Calculated properties

r2SCAN+rVV10 run on a shorted capacitor of tetragonal (P4mm) KNbO3 (001) between NbO2-ended SrNbO3(001) electrodes, 17 cation planes thick, ending in KO, cubic perovskite SrNbO3 strained to fit the film, started as one domain, polarity named as it started, planes counted from the interface that the polarization points away from (remark: not checked against measurements; the film split into two opposed domains, so its polarization and field are only means) finished: out-of-plane polar cation-anion offset in cation plane 1 = 0.19 Å, out-of-plane polar cation-anion offset in cation plane 2 = 0.19 Å, out-of-plane polar cation-anion offset in cation plane 3 = 0.11 Å, out-of-plane polar cation-anion offset in cation plane 4 = 0.16 Å, out-of-plane polar cation-anion offset in cation plane 5 = 0.09 Å, out-of-plane polar cation-anion offset in cation plane 6 = 0.13 Å
harmonic transition-state theory on rev-vdW-DF2 run on the reaction AlH2(CH3)* → AlH2* + CH3* on Al-terminated Ni2Al3(10-11) (remark: this method missed its lab check on barriers) finished: log10 of the forward rate constant in s⁻¹ (200 °C) = 5.0, log10 of the forward rate constant in s⁻¹ (300 °C) = 6.2, log10 of the forward rate constant in s⁻¹ (400 °C) = 7.1, log10 of the backward rate constant in s⁻¹ (300 °C, per site at unit coverages) = 6.4, log10 of the reaction probability per collision from the gas (300 °C) = 0.0
scalar-relativistic ωB97M-V run on neutral La atom interacting with a neutral Re atom in vacuum, different orbitals for different spins, lowest state found (remark: unlike r2SCAN's) finished: net number of unpaired spins (0.7 Å apart) = 6, net number of unpaired spins (0.8 Å apart) = 2, net number of unpaired spins (1.8 Å apart) = 0.00
rev-vdW-DF2 with spin-orbit coupling run on bilayer of GaSe-type GaInS2 (S-Ga-In-S from the bottom) on ZrS2 in AbC AbbA stacking, stacking written from the bottom layer up, anion sites capitalized, lattice mismatch fully accommodated by strain (remark: not checked against measurements) finished: valence band maximum relative to the vacuum above (at 0.17 of the way from Γ to K) = -6.671 eV, share of the valence band maximum on layer 1 from the bottom = 18 %, share of the valence band maximum on layer 2 from the bottom = 82 %, conduction band minimum relative to the vacuum above (at M) = -5.814 eV, share of the conduction band minimum on layer 1 from the bottom = 98 %, share of the conduction band minimum on layer 2 from the bottom = 2 %
DD-r2SCAN run on wurtzite aluminum nitride (P63mc, no. 186), complex formed by a substitutional Ti impurity at the Al site and a substitutional Mg impurity at the Al site, lowest-energy configuration for each charge state (remark: its two charges lie on unlike sites or axes; not checked against measurements) finished: transition level above valence band (0/-1) = 4.52 eV, pressure coefficient of the transition level's height above the valence band (0/-1) = 16 meV/GPa, pressure coefficient of the transition level's depth below the conduction band (0/-1) = 28 meV/GPa
optB86b-vdW on r2SCAN geometries run on MoSi2 (I4/mmm), interstitial Mg (remark: not checked against measurements; may not be converged with the cell's size; it pushes an atom of Si off its site) finished: solution energy (against bulk Mg) = 5.59 eV
LAK on r2SCAN geometries run on In-Ga-Zn oxide (amorphous, 2:1:2 metal atomic ratio), O atom (bonded to 2 In and 2 Zn; 3.04 Å from the defect) at an O vacancy holding one H (charge -1; as H on metal; the missing O was bonded to 1 In, 1 Ga and 1 Zn; nearest metals Ga at 1.5 Å, Zn at 1.9 Å, In at 2.0 Å, Zn at 3.4 Å and Zn at 3.7 Å) (remark: such values missed their lab check; a learned potential made the glass; it may ionize in a larger cell; metals trap two of the electrons, and in HSE06 such forms are almost never as stable as charge +1; the sign means little, as η is near 1) finished: quadrupole coupling C_Q of ¹⁷O = 1.98 MHz
HSE06 on r2SCAN geometries run on GaAs (F-43m), Au on Ga's site at the As core of the 30° Shockley partial, Burgers vector 1/6⟨112⟩, line along ⟨110⟩, glide plane (111), core structure: glide set, with its core atoms paired along the line, one defect per 16.0 Å of line (remark: the same calculation in r2SCAN missed its lab check in Si; includes the potential of a charged line, which depends on the cell) finished: binding energy to the dislocation (positive if they attract, Fermi level 0.12 eV above the valence band) = 1.34 eV, binding energy to the dislocation (positive if they attract, Fermi level 0.93 eV above the valence band) = 0.89 eV
DFT (r2SCAN) run on amorphous In-Ga-Zn oxide (In:Ga:Zn = 2:3:1), O atom (bonded to 1 In, 2 Ga and 1 Zn; 2.76 Å from the defect) at an O vacancy holding two H (charge +2; as one H on metal and a hydroxyl; the missing O was bonded to 2 In and 1 Ga; nearest metals Ga at 1.8 Å, In at 2.1 Å, In at 2.5 Å, Ga at 2.9 Å and Zn at 3.1 Å) (remark: not checked against measurements; a learned potential made the glass; without the cell's charged background, about 0.2 eV higher per unit of positive charge; with the core hole its sign may differ) finished: initial-state O 1s binding-energy shift (relative to its element's mean in the defect-free film) = 1.22 eV, initial-state O 1s binding-energy shift (relative to the same atom without the defect) = 0.17 eV
LAK ΔSCF on r2SCAN geometries run on monoclinic ZrO2(010) between TiN(001) electrodes, N atom (bonded to 5 Ti at 2.03 to 2.20 Å; 2.9 Å from the defect's centre; in the electrode's outer plane) at O on N's site (in the electrode's outer plane) in a stack (remark: atoms' shifts narrowly missed their lab check; one small model of the interface; the stack has a lower, rebuilt form; the stack's own moments are left out) finished: core-level N 1s binding energy (from the Fermi level, calibrated to one measured line) = 396.47 eV, core-level N 1s binding-energy shift (relative to the mean line inside the electrode without the defect) = -0.50 eV
LAK on r2SCAN geometries run on amorphous In-Ga-Zn oxide (In:Ga:Zn = 1:1:2), H atom (neighbours Ga at 1.61 Å (which has 3 O), Ga at 1.79 Å (4 O); nearest O at 2.48 and 2.49 Å) at an O vacancy with one H 3.1 Å away (charge 0; as H on metal; the missing O was bonded to 2 Ga and 1 Zn; the metals nearest to the vacant site are In at 1.9 Å, Zn at 2.2 Å, Ga at 2.7 Å, In at 3.0 Å and Ga at 3.1 Å) (remark: a learned potential made the glass; it may ionize in a larger cell; this form is never the stable one in HSE06) finished: net s spin on the atom (in its PAW sphere) = 0.001 electrons
LAK on r2SCAN geometries run on amorphous In-Zn oxide (In:Zn = 2:1), O atom (bonded to 1 In and 2 Zn; 3.65 Å from the defect) at an O vacancy (charge 0; the missing O was bonded to 3 In and 1 Zn; nearest metals Zn at 1.8 Å, In at 1.8 Å, In at 2.5 Å, In at 2.7 Å and Zn at 3.8 Å) (remark: such values missed their lab check; a learned potential made the glass) finished: quadrupole coupling C_Q of ¹⁷O = 3.28 MHz
rev-vdW-DF2//r2SCAN+rVV10 run on SiHCl3 on the unpassivated (111) face of bixbyite-phase In2O3, molecular adsorbate, areal density 0.56 nm⁻² (remark: not checked against measurements; at best metastable, as a reacted form is lower in r2SCAN+rVV10) finished: adsorption energy (negative if bound) = -1.07 eV
r2SCAN+rVV10 run on wurtzite-type AlN(0001) layer contacted on both sides by grounded RuAl(110) electrodes, 8 cation planes thick, CsCl-type RuAl strained to fit the film, abrupt single-domain model, polarized from bottom to top, with one N moved from the film's outermost layer into the electrode at the bottom interface, one per 83 Å², neutral cell, planes counted from the interface that the polarization points away from (remark: not checked against measurements; the electrode is strained by up to 6.2%) finished: defect-induced band shift relative to the Fermi level in cation plane 1 = 0.05 eV, defect-induced band shift relative to the Fermi level in cation plane 2 = 0.02 eV, defect-induced band shift relative to the Fermi level in cation plane 3 = 0.02 eV, defect-induced band shift relative to the Fermi level in cation plane 4 = 0.01 eV, defect-induced band shift relative to the Fermi level in cation plane 5 = 0.01 eV, defect-induced band shift relative to the Fermi level in cation plane 6 = 0.00 eV
DD-RSH-CAM run on rutile titanium dioxide (P42/mnm, no. 136), substitutional Re impurity at the Ti site (remark: this charge state isn't settled) finished: distance from the Re atom to its nearest neighbour, O (charge 0) = 2.00 Å, displacement of the Re atom from the lattice site (charge 0) = 0.00 Å
RPBE ΔSCF on r2SCAN+rVV10 geometries run on clean C54-TiSi2(001), C atom (in C6H18HfN3; bonded to 3 H and N; C-N 1.45 Å) of reacted HfCp(NMe2)3 (split into C6H18HfN3 (on Si and Ti) and C5H5 (on Ti)), surface coverage 0.64 nm⁻² (remark: not checked against measurements; the thin slab distorts; the surface is metastable, as it has a lower form; other products may be lower; the hole is probably overscreened in this small cell; a charge-transfer final state, so the main line may lie higher) finished: core-level C 1s binding-energy shift (relative to C bonded to 3 H and N in gaseous HfCp(NMe2)3, after adding the adsorbate-free surface's work function) = -0.72 eV
binary-encounter-Bethe (BEB) theory on G0W0 levels//ωB97X-D3(BJ) run on gaseous FeCl, name: iron monochloride (remark: not checked against measurements; a ground state's spin is unsure) finished: peak total electron-impact ionization cross section = 7.49 Å², electron energy at the peak of the ionization cross section = 70 eV
r2SCAN with a full core hole run on amorphous In-Ga-Zn oxide (In:Ga:Zn = 1:4:1), O atom (of a hydroxyl; neighbours Ga at 1.87 Å (which has 4 O), In at 2.25 Å (6 O); H at 0.971 Å; 0.97 Å from the defect) at interstitial H (charge +1; as a hydroxyl; nearest metals Ga at 2.3 Å, In at 2.8 Å, Ga at 3.0 Å, Zn at 3.1 Å and Ga at 3.2 Å) (remark: such values missed their lab check; a learned potential made the glass; includes a lasting rearrangement of the glass) finished: shift of the onset of the O K-edge absorption (relative to the same atom without the defect) = 2.20 eV, shift of the centroid of the O K-edge absorption (relative to the same atom without the defect) = 0.39 eV
PBE0-D3(BJ)/SMD//B3LYP-D4 run on hydrolysis of the Ge–O bond in the GeO2 cluster model Ge(OH)3-OGe(OH)3 by H2O in aqueous solution, extra explicit H2O: 4, medium: pure water, mechanism: associative (remark: this method missed its lab check) finished: Gibbs energy of the reactant complex relative to the separated reactants (25 °C) = 4.3 kJ/mol, Gibbs energy of the first intermediate relative to the separated reactants (adduct, 25 °C) = 25.9 kJ/mol, Gibbs energy of the second intermediate relative to the separated reactants (adduct, 25 °C) = 48.3 kJ/mol, Gibbs energy of the third intermediate relative to the separated reactants (adduct, 25 °C) = 32.9 kJ/mol, Gibbs energy of the product complex relative to the separated reactants (25 °C) = 3.2 kJ/mol
rev-vdW-DF2//r2SCAN+rVV10 run on HBr on an initially clean (110) surface of GaP, molecular adsorbate, areal density 0.80 nm⁻² (remark: the same calculation in r2SCAN+rVV10 missed its lab check; at best metastable, as a reacted form is lower in r2SCAN+rVV10) finished: adsorption energy (negative if bound) = -0.36 eV
r2SCAN on HSE06 geometries run on rutile tin dioxide, substitutional Au impurity at the Sn site, charge state -1, spin S = 1, roughly D2h local symmetry (remark: the ground state is unsure) finished: net spin on all the Au atoms = 0.97 electrons, net spin on all the O atoms = 0.99 electrons, net spin on all the Sn atoms = 0.04 electrons
DFT (r2SCAN) run on hexagonal zirconium diboride (ZrB2) (P6/mmm, no. 191), substitutional Ag impurity at the B site (remark: not checked against measurements; may not be converged with the cell's size) finished: solution energy (against bulk Ag and bulk B) = 5.55 eV
HSE06 (partly with r2SCAN force constants) + T-matrix and Boltzmann transport run on zinc-blende aluminum arsenide (F-43m, no. 216), substitutional Cr impurity at the Al site, defect charge -1, spin moment 4 μB, concentration 1·10²⁰ cm⁻³, neglecting scattering by free electrons and holes (remark: the same calculation in r2SCAN missed its lab check on dopants that give free carriers; the defect's scattering is probably a little low; leaves out scattering by the defect's spin or reorientation; from a small supercell, whose images affect the defect strongly; the force constants are rough) finished: lattice thermal conductivity at 300 K (with only the defect's force-constant change) = 23.6 W/(m K)
hybrid DFT (HSE06) run on O interstitial near the HfO2/GaN(0001) interface, 1.0 Å into the amorphous HfO2 from interface 1, the Ga face, (0001), of GaN against HfO2, bonded to 2 Ga + 1 N at charge +2, bonded to 1 Ga + 2 Hf at charge -2 (remark: one site in one model; the defect moves or rebonds away from this site; its depth differs with its charge; this method missed its lab check; includes rebonding) finished: mass-weighted displacement ΔQ between the charge states (+2/0) = 23.0 amu^½ Å